Calculations on the gas-phase dissociative electron attachment e⁻ + ZnMe(CH2SiMe3) → Zn(CH2SiMe3)⁻ + CH3 with ωB97M-V//ωB97X-D3(BJ) (remark: not checked against measurements) yield a thermochemical threshold energy at 0 K of 2.07 eV.

Calculations on tetragonal Ni12P5 (r2SCAN-relaxed structure) with PBEsol + Boltzmann transport with a constant mean free path (remark: the same calculation in r2SCAN missed its lab check) yield an ordinary weak-field Hall coefficient at 295 K (negative if electron-like) (field along a) of -0.043 ×10⁻¹⁰ m³/C, an ordinary weak-field Hall coefficient at 295 K (negative if electron-like) (field along c) of -0.104 ×10⁻¹⁰ m³/C and an ordinary weak-field Hall coefficient at 295 K (negative if electron-like) (averaged over directions) of -0.063 ×10⁻¹⁰ m³/C.

With r2SCAN meta-GGA, we obtain for the (11-26)[1-100] symmetric tilt grain boundary in hcp Re a shortest Re-Re distance of 2.54 Å.

Calculations on the reaction Si-O + HCl → Si-Cl + H-O of one molecule with one Si-O bond in organosilicate glass (SiCOH) with one methyl group to each Si (modelled as Si22C22O33H66) (at one 1.64 Å bond picked for a low transition state, with the attacked Si bonded to O at 1.62, O at 1.64, O at 1.65 and C at 1.84 Å, and the leaving O to 2 Si at an angle of 127° to the bond) with transition-state theory on r2SCAN+rVV10 (remark: not checked against measurements; the glass is a bond-switching model; rough, as the saddle's unstable mode wasn't resolved; no tunnelling or back reaction) yield a log10 of the prefactor in s⁻¹ (including the zero-point term, 25 °C) of 10.7, a log10 of the rate constant in s⁻¹ (once the molecule is beside the bond, 400 °C) of 1.6, a log10 of the rate per bond in s⁻¹ (in equilibrium with the gas at 1 bar, 400 °C) of -1.8, a log10 of the prefactor in s⁻¹ (including the zero-point term, 400 °C) of 11.3, a log10 of the rate constant in s⁻¹ (once the molecule is beside the bond, 900 °C) of 5.9 and a log10 of the rate per bond in s⁻¹ (in equilibrium with the gas at 1 bar, 900 °C) of 1.3.

Calculations on the fluorine interstitial adjacent to the carbon interstitial in Si-I (charge -1, Cs symmetry, local vibrational mode: the 3rd highest of 3 found about its light atoms, mainly a stretch of Si-F) with r2SCAN meta-GGA (remark: further local modes may be missing) yield a harmonic wavenumber of 702 cm-1, a harmonic wavenumber (64-site cell, one k-point) of 701 cm-1 and a harmonic wavenumber (³⁰Si in place of ²⁸Si at a Si 1.66 Å from the defect's F) of 693 cm-1.

With LAK, we obtain for Ti2Pd3 (#63) (r2SCAN-relaxed structure, c < b < a) a product ρλ of resistivity and mean free path (constant mean free path, along a) of 23.1 ×10⁻¹⁶ Ω m², a product ρλ of resistivity and mean free path (constant mean free path, along b) of 15.9 ×10⁻¹⁶ Ω m², a product ρλ of resistivity and mean free path (constant mean free path, along c) of 14.8 ×10⁻¹⁶ Ω m² and a product ρλ of resistivity and mean free path (constant mean free path, from the conductivity's mean over directions) of 17.3 ×10⁻¹⁶ Ω m².

With RPBE ΔSCF on r2SCAN+rVV10 geometries, we obtain for a surface Mo atom (bonded to 10 Mo, and to Cl of the adsorbate; level with the adsorbate-free surface's top heavy atom; one of 6 alike) beside reacted InCl3 (split into In (on Mo) and 3 × Cl (on Mo)) on clean Mo(110) (surface concentration Γ = 0.89 nm⁻²) (remark: its lab check passed, but had no case like this; other products may be lower) a core-level Mo 3d5/2 binding energy (from the Fermi level, calibrated to one measured line) of 227.71 eV and a core-level Mo 3d5/2 binding-energy shift (relative to the substrate's own line) of -0.19 eV.

With harmonic transition-state theory on RPBE//rev-vdW-DF2, we obtain for cleavage of hydrogen from surface-bound CoH(PF3)4, with Co(PF3)4 and H both staying adsorbed, on CoSi2(111) terminated by silicon (remark: the reactant is unbound in this method, so this means little) a log10 of the forward rate constant in s⁻¹ (200 °C) of 0.3, a log10 of the forward rate constant in s⁻¹ (300 °C) of 2.6 and a log10 of the forward rate constant in s⁻¹ (400 °C) of 4.3.

With r2SCAN meta-GGA, we obtain for an ordered alloy with magnesium at a site fraction x = 1/8 on the aluminum sublattice of AlN (#186) (B4 parent lattice, cell formula Al7MgN8, cell symmetry P3m1, total charge 0, tensile axis [0001], uniaxial stress conditions) a true tensile stress (at 14.2% tensile strain) of 37.9 GPa, a true tensile stress (at 14.7% tensile strain) of 38.2 GPa, a true tensile stress (at 15% tensile strain) of 38.4 GPa and a true tensile stress (at 15.3% tensile strain) of 37.8 GPa.

With r2SCAN meta-GGA, we obtain for an O atom (bonded to 3 Ga; to 4 Ga without the defect; 3.63 Å from the defect) at interstitial H (charge +1; as a hydroxyl; nearest metals Ga at 2.4 Å, Ga at 2.5 Å, Ga at 3.0 Å, Ga at 3.3 Å and Ga at 3.4 Å) in Ga2O3 in the amorphous state (remark: such values missed their lab check; a learned potential made the glass) a quadrupole coupling C_Q of ¹⁷O of 3.12 MHz and a field-gradient asymmetry η of 0.64.

Calculations on a Zn atom (neighbours O at 1.88, 1.92, 2.06 and 2.08 Å; nearest metal Zn at 3.03 Å; 2.51 Å from the defect) at interstitial H (charge +1; as a hydroxyl; nearest metals Zn at 2.5 Å, Ga at 2.5 Å, In at 2.6 Å, In at 3.4 Å and In at 3.4 Å) in InGaZnO4 in the amorphous state with LAK on r2SCAN geometries (remark: such values missed their lab check; a learned potential made the glass) yield a quadrupole coupling C_Q of ⁶⁷Zn of -29.8 MHz and a field-gradient asymmetry η of 0.56.

Calculations on a platinum-for-tantalum substitution in TaC (#225) (rich limits from the elemental reference phases or the onset of spontaneous vacancy formation, neglecting secondary compound phases) with RPBE on r2SCAN geometries (remark: not checked against measurements) yield a solution energy (Ta-rich, Pt from bulk Pt) of 4.33 eV and a solution energy (C-rich, Pt from bulk Pt) of 3.91 eV.

Calculations on an isolated pair of neutral S and Sb atoms (lowest electronic state found, spin-unrestricted) with scalar-relativistic r2SCAN yield a net number of unpaired spins (2 Å apart) of 1 and a net number of unpaired spins (2.2 Å apart) of 1.

With r2SCAN meta-GGA, we obtain for Zr-doped InGaZnO4 (R3m, 11.1% of Ga sites substituted, 1.4×10²¹ cm⁻³) (crystal with Ga and Zn in separate layers, periodic array of neutral dopants, at the undoped r2SCAN lattice, site symmetry m) (remark: not checked against measurements; the cell's shape limits the site symmetry) a mean nearest-neighbor distance of Zr of 2.019 Å, a shortest nearest-neighbor distance of Zr of 1.985 Å, a longest nearest-neighbor distance of Zr of 2.074 Å, a displacement of Zr from the lattice site of 0.02 Å and a mean nearest-neighbor distance of the replaced atom in the undoped host of 1.932 Å.

With ωB97M-V//ωB97X-D3(BJ), we obtain for gaseous BiMe⁺ (cation of: methylbismuth) a ground-state spin multiplicity of 2.

Calculations on the gas-phase ligand exchange HfCl4 + SiH(CH3)3 → HfHCl3 + SiCl(CH3)3 with ωB97M-V//ωB97X-D3(BJ) yield a Eckart tunneling factor at the highest transition state (100 °C) of 1, a Eckart tunneling factor at the highest transition state (200 °C) of 1, a Eckart tunneling factor at the highest transition state (300 °C) of 1 and a Eckart tunneling factor at the highest transition state (400 °C) of 1.